## Pt2Pd(110) surface (I4/mmm), 9.8 Å thick
r2SCAN results
work function φ: 5.5 eV

## KNaZnCdBiSb (Cm)
r2SCAN results
average DOS within approximately ±0.4 eV of the Fermi level: 0.065 states/eV per atom
KNaCd2BiSb–KNaZn2BiSb mixing energy (P3m1 endmembers as reference): 26.50 meV atom⁻¹

## RhCu2 (P-3m1), Ag on the Rh site, 1-in-9 replacement
PBEsol results
average DOS within approximately ±0.4 eV of the Fermi level: 0.710 states/eV per atom

## ScAu8Ag2(100) surface (C2/m), 7.1 Å thick
HSE06 results
remark: doubtful
work function φ: 4.3 eV

## YIr2Si2 (Cmme), Zr substituting for Y, 1 in 6
LAK results
remark: doubtful: it includes the strain energy of another functional's geometry
substitutional energy: 0.6 eV

## D03 Cu3Al, Cd on the Al site, with 12.5% cadmium
HSE06 results
average DOS within approximately ±0.4 eV of the Fermi level: 0.222 states/eV per atom

## Rh2Co2Hg2AlGa (P-4m2)
MACE-MPA-0 (machine-learned potential) results
volume: 15 Å3/atom

## cubic perovskite BaMoO3 (Pm-3m), Ge on the Mo site, with 25% germanium
optB88-vdW results
average DOS within approximately ±0.4 eV of the Fermi level: 0.360 states/eV per atom

## AgSO4(100) surface (I-4), 11.7 Å thick
r2SCAN results
work function φ: 7.5 eV

## Cs4IrO4(010) surface (C2/m), 10.0 Å thick
r2SCAN results
EA: 2.4 eV

## Fe5Pt4 (I4/mmm)
EAM (force field) results
Voigt–Reuss–Hill shear modulus: 48.31 GPa
Hill-averaged Young's modulus: 133.7 GPa
single-crystal elastic constant C11: 287.2 GPa
single-crystal elastic constant C12: 95.13 GPa
single-crystal elastic constant C13: 175.5 GPa
single-crystal elastic constant C33: 268.2 GPa

## YSc6InN8 (R3m), neutral Sc vacancy (site 5 of 6), 48-atom cell
r2SCAN results
mean radial displacement of the defect's first coordination shell (positive outward): 0.163 angstrom
largest displacement of a host atom: 0.175 angstrom

## MgScCu2(110) surface (Fm-3m), 4.5 Å thick
PET-OMat-S (machine-learned potential) results
surface formation energy: 1.1 J m-2

## T′-La2CuO4 (I4/mmm), Rh on the Cu site, 1-in-5 replacement
r2SCAN results
cell length a: 4.004 angstrom
cell length c: 12.65 angstrom
⟨d⟩ from the doped site to its 4 NNs: 2.013 angstrom
relative variation of the volume per atom: 0.833 %

## TiNiCu2(010) surface (P2_1/m), 7.5 Å thick
LDA results
average DOS within approximately ±0.2 eV of the Fermi level: 0.777 states/eV per atom

## ordered W0.5Mo0.5Pt2, slab model of the (110) surface, approximately 8 Å thick, with Fe on the outermost Mo sites
PBEsol results
work function φ: 5.2 eV

## HfZr2Ti3N6 (P2/m), C on the N site (next to 4 Ti and 2 Zr), 1-in-12 replacement
HSE06 results
average DOS within approximately ±0.4 eV of the Fermi level: 0.308 states/eV per atom

## Ta4Nb3(0001) surface (R-3m), 19.8 Å thick
HSE06 results
remark: doubtful: it includes the strain energy of another functional's geometry
surface formation energy: 2.9 J m-2

## Ga5Al3As2Sb6 (Pm), neutral Al vacancy (next to 4 Sb), 32-atom supercell, referenced to the pure elements
LDA results
remark: doubtful: it includes the strain energy of another functional's geometry
E_f: 2.3 eV

## AlB2-type VB2, Lu on the vanadium site, 1-in-8 replacement
PBEsol results
cell length a: 3.006 angstrom
cell length c: 3.071 angstrom
⟨d⟩ from the doped site to its 12 NNs: 2.368 angstrom
relative variation of the volume per atom: 4.508 %

## CsRbO (R3m), (11-20) surface, 10.3 Å film
LDA results
calculated energy gap: 0.6 eV

## wurtzite-stannite Ag2ZnGeS4
vdW-DF2 results
directional harmonic mean hole mass ⟨1/m_h*⟩⁻¹: 0.462 m0

## IrRh (Pmmn), (110) surface, 8.8 Å film
LDA results
work function φ: 5.7 eV

## Zr2InAl (I4/mmm), Si substituting for Al, 1 in 8
HSEsol results
average DOS within approximately ±0.4 eV of the Fermi level: 0.487 states/eV per atom